Computed values

Compound, Symmetry, Functional, Remark, Elastic Debye temperature [K]
YMn₂Si, R3m, PBEsol, -, 445.0
Rb₂Na₂Mg₃CdBi₄, Fmm2, r2SCAN, -, 143.5
WGaSe₄, C2/m, PET-OMat-S+D3(BJ) (machine-learned potential), -, 219.7
Hf₃CoGa₃, C2/m, PBEsol, -, 307.1
Cu₄TiSiSe₂Te₄, Cm, MACE-MPA-0 (machine-learned potential), -, 168.2
Cu₂B₂S₂TeSe, C2, HSE06, -, 400.5
LaY₃O₆, Cm, HSE06, -, 360.8
Sr₄PSbICl, P2/m, PET-MAD-S 1.6 (machine-learned potential), -, 204.8
MgCo₂O₃, Immm, PET-OMat-S (machine-learned potential), not the ground state, 620.3
strontium carbonate, Ama2, PBEsol, -, 314.4
CoCuInBi, Pmn2₁, PBEsol, -, 252.1
LaGd₅PtMg₂, Amm2, PET-OMat-S (machine-learned potential), -, 163.4
MnRuIrGe, F-43m, PBEsol, -, 387.9
Ni₄Co₈Pd₃Pt, P3m1, PET-OMat-S (machine-learned potential), -, 411.9
RhPt₃, Fmmm, PBEsol, -, 305.7
GaAl₂As₂Sb, Imm2, PET-OMat-S (machine-learned potential), -, 322.9